crystal & space group & case & functional & result \\
\hline
CdHg4Se5 & R3m & - & Stillinger-Weber (force field) & mean atomic volume 28.1 Å³ per atom \\
SiSn & C2/c & (001) plane strained biaxially by +0.5% & GFN1-xTB (tight binding) & strain energy 0.338 meV per atom; mean in-plane normal stress in the tension-positive convention 0.422 GPa \\
OsSnO & Pmn21 & (001) plane strained biaxially by +2.4% & DFT (PBEsol) & length of lattice vector a 2.964 Å; length of lattice vector b 5.260 Å; lattice constant c 5.994 Å; density 11.55 g/cc; mean NN distance 2.144 Å; shortest bond length from O to its first coordination sphere 2.084 Å \\
CuZr & Cm & - & r2SCAN meta-GGA & mean atomic volume 17.3 Å³ per atom \\